Simulation summary

Formula; Space group; Case; Method; Remark; Perpendicular offset Δz of N above the highest-lying atom of the film [Å]; Shortest N(ads)–Si interatomic distance [Å]; Shortest N(ads)–Co interatomic distance [Å]
CoSi2; Fm-3m; free-standing 3.07 nm thick (111) film, 30 atomic layers, both faces Si-terminated and cut 0.77 Å above the next Co layer, with 8.2 N atoms/nm² adsorbed in an ordered layer on the top face; r2SCAN; the adsorbed layer is unstable against desorbing as molecules; 0.50; 1.74; 1.91